With DFT (PBEsol), we obtain for LaBi2Sn3O6Br3 [Cm, monoclinic] an E_form of -1.67 eV per atom. Calculations on I substituting for Te (site 2 of 3) in HgZn5Se3Te3 [Cm] (1 in 9) with SevenNet-l3i5 (machine-learned potential) yield an energy of substitution of -0.18 eV. Calculations on AuAg4(10-11) [R-3m, rhombohedral] (film 7.4 angstroms in thickness) with DFT (r2SCAN) yield a calculated band gap Eg of 0.00 eV. With rSCAN, we obtain for Ca4MgTe5 [R-3m] a reciprocal of the direction-averaged inverse hole effective mass of 0.381 m0. Calculations on α-SrCN2 with vdW-DF3-opt2 yield a calculated largest gap near EF of 3.468 eV and a calculated E_LUMO − E_HOMO of 3.468 eV. With WC, we obtain for a neutral Au interstitial in La4Pt3Au [Pmm2] (32-atom cell) an average DOS within approximately ±0.4 eV of the Fermi level of 0.715 states/eV per atom. Calculations on Si_N (next to 1 Al, 2 Ga and 1 In) in InGaAlN3 [Cc, monoclinic] (16.7% Si doping) with DFT (PBEsol) yield a calculated E_LUMO − E_HOMO of 0.000 eV. With DFT (r2SCAN), we obtain for Mg7Sb [Fm-3m] a lattice parameter along the a axis of 8.963 Å. With hybrid DFT (HSE06), we obtain for Cs2SeCl6 [Fm-3m, cubic] a calculated largest gap near EF of 3.393 eV and a calculated E_LUMO − E_HOMO of 3.393 eV. Calculations on Ba3ScTa2O9 [P-3m1, trigonal] with vdW-DF2 yield an average DOS within approximately ±0.4 eV of the Fermi level of 0.218 states/eV per atom. Calculations on Se_Te (4-fold site) in Rh3Te8 [R-3, rhombohedral] (on 1 of 24 sublattice sites) with DFT (r2SCAN) yield an energy of substitution of 0.19 eV. With r2SCAN+rVV10, we obtain for Se_N (site 3 of 3) in Y2C3N6 [C2/m, monoclinic] (on 1 of 18 sublattice sites) an energy of substitution of 4.03 eV. With hybrid DFT (HSE06), we obtain for Sc6BiO12 [R-3] an average DOS within approximately ±0.4 eV of the Fermi level of 0.430 states/eV per atom. Calculations on Zr_Hf in HfCrPt6 [P4/mmm, tetragonal] (on 1 of 4 sublattice sites) with hybrid DFT (HSE06) yield an average DOS within approximately ±0.4 eV of the Fermi level of 0.517 states/eV per atom, a spin polarization near EF of 11.72 %, a total spin magnetic moment of the cell of 14.18 μB and a highest spin magnetic moment among all atomic sites of 3.544 μB. Calculations on Si_Pt (q = 0) (site 2 of 3) in Ca2MgPt4Si3 [P-4m2, tetragonal] (30-atom supercell, referenced to the pure elements) with MS-B86bl yield an energy of formation of 1.71 eV. With TM, we obtain for the (110) surface of MnRhNiAl [F-43m] (8.3 Å film) (remark: doubtful: it includes the strain energy of another functional's geometry) a surface energy of 2.30 J/m2. Calculations on CaIrP(001) [P2_13, cubic] (film 9.2 angstroms in thickness) with DFT (PBEsol) yield a calculated band gap Eg of 0.00 eV. With DFT (r2SCAN), we obtain for Ta_Li (q = 0) in LiTaIrAl [F-43m, cubic] (32-atom supercell, referenced to the pure elements) an energy of formation of 2.29 eV. Calculations on a slab cut parallel to the (110) plane of Pd2AuZn (ca. 9 Å thick, outermost gold exchanged for silver) with DFT (LDA) yield an average DOS within approximately ±0.2 eV of the Fermi level of 0.263 states/eV per atom. Calculations on InFeB2O6 [R-3, rhombohedral] with DFT (PBEsol) (remark: not the ground state) yield a highest spin magnetic moment among all atomic sites of 3.975 μB. With DFT (LDA), we obtain for a slab cut parallel to the (001) plane of KHgSe (roughly 7 angstroms thick, using the ordered phase's crystallographic axes, outermost potassium atoms replaced by cesium) an electron affinity (EA) of 1.70 eV. Calculations on MgAgCu [P4/nmm] with PET-MAD-S 1.6 (machine-learned potential) yield a bulk modulus K of 73 GPa. With r2SCAN+D3(BJ), we obtain for Cl_i (q = 0) in La2PbCl2 [P-3m1, trigonal] (30-atom supercell, referenced to the pure elements) an energy of formation of -2.32 eV. Calculations on V_Mn (q = 0) in Ti2Mn3Si [P6_3/mmc, hexagonal] (supercell size: 36 atoms) with SOGGA yield an average DOS within approximately ±0.4 eV of the Fermi level of 1.119 states/eV per atom.